DFT results

We ran harmonic transition-state theory on optB88-vdW//rev-vdW-DF2 on the elementary step SiF₃I* → SiF₃* + I* on Si-terminated MoSi₂(101̄1) (hexagonal phase) (remark: the same calculation in rev-vdW-DF2 missed its lab check on barriers; the surface itself rearranges) and found that its log10 of the backward rate constant in s⁻¹ (300 °C, per site at unit coverages) is -0.9. When the reaction AlH2(N(CH3)2)* → AlH(N(CH3)2)* + H* on Mo(110) is calculated with harmonic transition-state theory on optB88-vdW//rev-vdW-DF2 (remark: the same calculation in rev-vdW-DF2 missed its lab check on barriers; a bond is so stretched that an adsorbate may be little more than its pieces), the log10 of the backward rate constant in s⁻¹ (300 °C, per site at unit coverages) is 10.5. When the Langmuir-Hinshelwood step hfac* + CH₃OH* → Hhfac* + CH₃O* on Ru(0001) (Hhfac: hexafluoroacetylacetone (enol), hfac: hexafluoroacetylacetonate) is calculated with harmonic transition-state theory on RPBE//rev-vdW-DF2, the log10 of the backward rate constant in s⁻¹ (300 °C, per site at unit coverages) is 9.6. When the reaction Ti(N(CH3)2)2Cl2* + SiH3* → Ti(N(CH3)2)2Cl* + SiH3Cl* on Si-terminated C54-TiSi2(111) is calculated with harmonic transition-state theory on RPBE//rev-vdW-DF2 (remark: a pose with a barely broken bond is lower), the log10 of the backward rate constant in s⁻¹ (300 °C, per site at unit coverages) is 3.1.